Simulation summary

* cubic ordered Hf0.75Ti0.25Zn in No. 229: r²SCAN formation energy -0.22 eV per atom
* orthorhombic TaVCN in No. 44: MACE-MPA-0 (machine-learned potential) volume 10.2 Å³ per atom
* cubic Gd3ScO in No. 221: SevenNet-0 (machine-learned potential) (remark: not the ground state; without LO-TO splitting) highest zone-center phonon frequency 159 cm⁻¹
* orthorhombic Ca3SeC3 in No. 65: PBEsol+D4 transverse speed of sound in a polycrystal 3.044 km/s, elastic Debye temperature 372.1 K
* RbHS in Cmcm, -2% biaxial strain in the (001) plane: PBEsol lowest optical phonon at the zone centre (negative if imaginary) 48.99 cm⁻¹, mean electronic relative permittivity 3.053, long-wavelength refractive index (mean over directions) 1.747
* cubic Au2As in No. 225: PBEsol lowest optical phonon at the zone centre (negative if imaginary) 79.03 cm⁻¹
* monoclinic TeBr3 in No. 8: PET-MAD-S 1.6+D3(BJ) (machine-learned potential) lowest optical phonon at the zone centre (negative if imaginary) 31.73 cm⁻¹
* orthorhombic KNa2ZnH5 in No. 71, biaxially strained by -1% in the (001) plane: TASK theoretical band gap 2.62 eV
* InGaS2 in Pmn21: PET-OMat-S (machine-learned potential) (remark: doubtful: it relaxed to a cell whose proportions differ from the given one's by over 8%) lowest optical phonon at the zone centre (negative if imaginary) 50.61 cm⁻¹, mean lattice thermal conductivity at 300 K 6.663 W/(m K), mean lattice thermal conductivity at 300 K with a single isotope of each element 6.693 W/(m K)
* tetragonal Li2HgTe2 in No. 139: PBEsol formation energy -0.50 eV per atom
* trigonal HgMg5S3Se3 in No. 156: HSE06 formation energy -1.26 eV per atom
* hexagonal Y3IrPd2Al3 in No. 189: SCAN density of states within about 0.2 eV of the Fermi level 0.666 states/eV per atom